Task: estimate the r²SCAN+rVV10 on rev-vdW-DF2 geometries result for an ordered monolayer of the carboxylic acid C13H23F3O2 (R-COOH → RCOO* + ½ H2, R = 12,12,12-trifluorododecyl) on bare Cu(100) (3.94 molecules per nm², 1 per cell) (remark: this kind of calculation missed its lab check; such changes were mostly too negative).
Answer: ΔΦ 0.34 eV

Task: estimate the rev-vdW-DF2 result for an ordered monolayer of the carboxylic acid C7H6O2 (R-COOH → RCOO* + ½ H2, R = phenyl) on unmodified silver (111) (4.63 molecules per nm², 2 per cell) (remark: this kind of calculation missed its lab check; such changes were mostly too negative).
Answer: ΔΦ -0.79 eV